Simulation summary

HSE06 on r2SCAN geometries gives Sn substituting for N at the I1 intrinsic stacking fault on (0001) in GaN (P6_3mc) (in the q = -1 charge state) (remark: not checked against measurements) a dopant segregation energy at the site closest to the fault plane, taken from the side of the polar fault with the lower dopant energy, negative values meaning segregation is favored of -0.071 eV. HSE06 predicts that YMg4Cu (Cmmm) (r2SCAN-relaxed structure, c < a < b) has a ballistic conductance per unit area across the (001) plane of 0.461 ×10¹⁵ S/m², a ballistic conductance per unit area across the (100) plane of 0.312 ×10¹⁵ S/m², a ballistic conductance per unit area across the (010) plane of 0.297 ×10¹⁵ S/m², a ballistic conductance per unit area across the (110) plane of 0.310 ×10¹⁵ S/m², a ballistic conductance per unit area across the (101) plane of 0.467 ×10¹⁵ S/m² and a ballistic conductance per unit area across the (011) plane of 0.463 ×10¹⁵ S/m². r2SCAN+rVV10 gives Hf-substituted Al0.67Sc0.33N in the zinc blende structure, 12.5% of cation sites, charge-balanced by empty cation sites (4.17% of cation sites) (relaxed lattice parameters and positions (zero stress), one Al24Sc16Hf6N48 SQS, no configurational averaging) (remark: not checked against measurements) a unit-cell dimension a of 4.620 Å. ωB97M-V//r2SCAN+rVV10 gives the reaction N-H* + CoCp(CO)2 → N-Co(CO)2* + CpH (CoCp(CO)2 = dicarbonyl(cyclopentadienyl)cobalt) on amorphous Si3N4 with 4.3 NH2 and 4.3 NH per nm² (1.16 nm² cell) (remark: r2SCAN+rVV10 missed its lab check on barriers; its edge-sharing tetrahedra may be unusually reactive; one patch of a glass that a learned potential made; the slab has a lower form) an activation energy from the adsorbed state of 2.03 eV and a saddle-point energy relative to the isolated reactants of 1.26 eV. B2GP-PLYP-D3(BJ)//ωB97X-D3(BJ) predicts that the gas-phase dissociative electron attachment e⁻ + Mo(tBu)F5 → Mo(tBu)F4 + F⁻ (remark: not checked against measurements) has a thermochemical threshold at 0 K of -0.03 eV. LAK on r2SCAN geometries predicts that an In atom (bonded to 5 O at 2.07 to 2.23 Å) in amorphous oxide with a metal composition of In:Ga:Zn = 4:1:1 (defect-free, melt-quenched sample 4) (remark: such values missed their lab check, which had only other elements; a learned potential made the glass) has a ¹¹⁵In quadrupolar coupling constant C_Q of 339 MHz. RPBE//rev-vdW-DF2 predicts that the reaction 14/3 Rh(s) + B2H6(g) → 2/3 Rh7B3(s) + 3 H2(g) (remark: not checked against measurements) has an electronic contribution to the reaction energy of -1.43 eV, a free energy of reaction, ΔG_r, at 200 °C and a partial pressure of 1 bar for each gas of -2.92 eV, a free energy of reaction, ΔG_r, at 300 °C and a partial pressure of 1 bar for each gas of -3.15 eV and a free energy of reaction, ΔG_r, at 400 °C and a partial pressure of 1 bar for each gas of -3.40 eV. r²SCAN predicts that V(N)-V(Al) in wurtzite AlN (P6_3mc) (in the q = 0 charge state) has a mean QTAIM charge q(N) of 2 atoms 3.2 Å from the centre of the defect of -2.40 e, a mean QTAIM charge q(Al) of 2 atoms 3.6 Å from the centre of the defect of 2.40 e, a mean QTAIM charge q(Al) of 2 atoms 3.9 Å from the centre of the defect of 2.40 e, a Bader atomic charge at a single N site (distance to defect centre: 3.9 Å) of -2.40 e and a Bader atomic charge at a single N site (distance to defect centre: 5.2 Å) of -2.43 e.